Computed values

compound; case; functional; remark; quadrupole coupling C_Q of ¹⁷O [MHz]
amorphous Ga-Zn-O with Ga:Zn = 2:1; "O atom (bonded to 2 Ga and 1 Zn; 3.08 Å from the defect) at an O vacancy holding two H (charge +2; as one H on metal and a hydroxyl; the missing O was bonded to 2 Ga and 1 Zn; nearest metals Zn at 1.7 Å, Ga at 1.8 Å, Ga at 3.1 Å, Ga at 3.3 Å and Ga at 3.3 Å)"; HSE06 on r2SCAN geometries; "such values missed their lab check; a learned potential made the glass; includes a lasting rearrangement of the glass"; 4.30
amorphous In-Ga-O with In:Ga = 1:2; "O atom (bonded to 1 In and 2 Ga; 3.38 Å from the defect) at interstitial H (charge +1; as a hydroxyl; nearest metals Ga at 2.4 Å, In at 2.6 Å, Ga at 3.1 Å, Ga at 3.2 Å and In at 3.2 Å)"; LAK on r2SCAN geometries; "such values missed their lab check; a learned potential made the glass; includes a lasting rearrangement of the glass"; 5.19